kagome metal potassium vanadium antimonide | r2SCAN+rVV10 | largest atom-resolved magnetic moment: 1.18 Bohr magnetons | absolute DOS spin polarization at E_F: 32 %
ThU3B8 (space group P6/mmm) | r2SCAN (remark: the magnetic order is undecided) | largest atom-resolved magnetic moment: 1.08 Bohr magnetons | magnetisation μ_0M: 0.00 T | absolute DOS spin polarization at E_F: 0.0 % | energy change from FM to the most stable non-FM ordering: -3 meV per magnetic atom
3R-niobium disulfide | r2SCAN+rVV10 | largest atom-resolved magnetic moment: 0.43 Bohr magnetons | magnetisation μ_0M: 0.00 T | energy change from FM to the most stable non-FM ordering: -9 meV per magnetic atom
Sc3Ru (space group I-42m) | r2SCAN | largest atom-resolved magnetic moment: 0.15 Bohr magnetons | magnetisation μ_0M: 0.08 T | absolute DOS spin polarization at E_F: 13 % | energy change from FM to the most stable non-FM ordering: 10 meV per magnetic atom
AgPtO3 (space group Cmmm) | HSE06 | largest atom-resolved magnetic moment: 0.41 Bohr magnetons | magnetisation μ_0M: 0.00 T
Mo2AlSi2 (space group I4/mmm) | r2SCAN | largest atom-resolved magnetic moment: 0.48 Bohr magnetons | magnetisation μ_0M: 0.23 T | absolute DOS spin polarization at E_F: 6 % | energy change from FM to the most stable non-FM ordering: 7.2 meV per magnetic atom
KNb2S4 (space group Pmm2) | r2SCAN (remark: the magnetic order is undecided) | largest atom-resolved magnetic moment: 0.05 Bohr magnetons | magnetisation μ_0M: 0.01 T | absolute DOS spin polarization at E_F: 3 % | energy change from FM to the most stable non-FM ordering: 0.1 meV per magnetic atom
CaLa2InH (space group P4/mmm) | r2SCAN | largest atom-resolved magnetic moment: 0.10 Bohr magnetons | magnetisation μ_0M: 0.07 T | absolute DOS spin polarization at E_F: 26 %
MnRhGe (space group Pnma) | r2SCAN | largest atom-resolved magnetic moment: 3.89 Bohr magnetons | magnetisation μ_0M: 1.02 T | absolute DOS spin polarization at E_F: 3 % | energy change from FM to the most stable non-FM ordering: 26 meV per magnetic atom
CoSeCl (space group Pmmn) | r2SCAN+rVV10 (remark: the magnetic order is undecided) | largest atom-resolved magnetic moment: 0.17 Bohr magnetons | magnetisation μ_0M: 0.00 T | absolute DOS spin polarization at E_F: 0.0 % | energy change from FM to the most stable non-FM ordering: -1 meV per magnetic atom
ReBeGa2 (space group I4/mmm) | r2SCAN (remark: the magnetic order is undecided) | largest atom-resolved magnetic moment: 0.64 Bohr magnetons | magnetisation μ_0M: 0.00 T | absolute DOS spin polarization at E_F: 0.0 % | energy change from FM to the most stable non-FM ordering: -3 meV per magnetic atom
UTc2Si (space group Fm-3m) | r2SCAN | largest atom-resolved magnetic moment: 1.33 Bohr magnetons | magnetisation μ_0M: 0.00 T | absolute DOS spin polarization at E_F: 0.0 % | energy change from FM to the most stable non-FM ordering: -58.1 meV per magnetic atom